When a Ni_Rh center in cubic LiZrRhSn intermetallic (space group F-43m) (substituted fraction x = 1/8) is calculated with HSE12s, the calculated widest band gap in the vicinity of the Fermi level is 1.183 eV, the calculated energy gap between occupied and unoccupied states is 0.000 eV, the net μ_spin per cell is 1 μ_B and the maximum atom-resolved spin moment is 0.202 μ_B.